Simulation summary

With r2SCAN+rVV10, we obtain for In4As3P in Pmm2 an a-axis hole mass mh,a of 0.30 m_e, a c-axis hole mass mh,c of 0.46 m_e and a mh* along b of 0.67 m_e.

With r2SCAN+rVV10, we obtain for K3Ce3SnSe8 in R-3m a current spin polarisation P of -41 %.

With r2SCAN meta-GGA, we obtain for Ba5Ag2AuO in Cmc21 a Bader volume averaged over Ba sites of 34.5 Å^3, a Bader volume averaged over Ag sites of 50.2 Å^3, a Bader volume averaged over Au sites of 47.4 Å^3 and a Bader volume averaged over O sites of 19.3 Å^3.

Calculations on Cu2ZnSi in R3m with r2SCAN meta-GGA yield an occupation n_3d per Cu atom of 9.7, an occupied Cu 3d band center relative to the Fermi level of -3.79 eV, an occupation n_3d per Zn atom of 10, an occupied Zn 3d band center relative to the Fermi level of -7.88 eV, an occupation n_3p per Si atom of 3.0 and an occupied Si 3p band center relative to the Fermi level of -5.27 eV.

Calculations on Am2ZrTiO6 in I4/m with r2SCAN+U yield an interband contribution to ε2 at 3 eV of 2.1 and an interband contribution to ε2 at 5 eV of 3.5.

With r2SCAN+rVV10, we obtain for WCl6 in R-3 an EFG tensor eigenvalue Vzz for W of -0.053 ×10²¹ V/m², an EFG asymmetry parameter η at the W site of 0.00, an EFG tensor eigenvalue Vzz for Cl of 9.82 ×10²¹ V/m², an EFG asymmetry parameter η at the Cl site of 0.04, an absolute value of the nuclear quadrupole coupling constant of chlorine of 19.4 MHz and a maximum chlorine nuclear quadrupole resonance (NQR) frequency of 9.70 MHz.

With r2SCAN meta-GGA, we obtain for La3Pt4Ga7 in C2/m an incompressibility of 102 GPa.

Calculations on Sr2NiAgAs4 in Amm2 with r2SCAN meta-GGA yield a formation energy of -0.69 eV per atom.

Calculations on La2WO6 in P212121 with r2SCAN meta-GGA yield an elastic constant C11 of 191 GPa, an elastic constant C12 of 86.6 GPa, an elastic constant C13 of 98.1 GPa, an elastic constant C22 of 175 GPa, an elastic constant C23 of 81.0 GPa and an elastic constant C33 of 176 GPa.

Calculations on CuCd3Cl8 in C2/m with r2SCAN+rVV10 yield a mh* (DOS) of 3.9 m_e, a valence band effective density of states Nv at 300 K of 1.9e+20 cm⁻³ and a spacing between the uppermost valence band and the next one of like spin of 0.38 eV.

Calculations on Cu2SbTe in P-6m2 with r2SCAN meta-GGA yield an absolute value of the nuclear quadrupole coupling constant of antimony of 77.7 MHz, a maximum antimony nuclear quadrupole resonance (NQR) frequency of 23.3 MHz, an EFG tensor eigenvalue Vzz for Te of 4.79 ×10²¹ V/m² and an EFG asymmetry parameter η at the Te site of 0.00.

Calculations on CsMgScSe3 in P2_1/m with r2SCAN+rVV10 shifted to the HSE06 gap yield a principal refractive index at 589 nm (axis inclined 34° to c) of 2.26, a principal refractive index at 589 nm (56° from a) of 2.43 and a refractive index along the b axis at 589 nm of 2.43.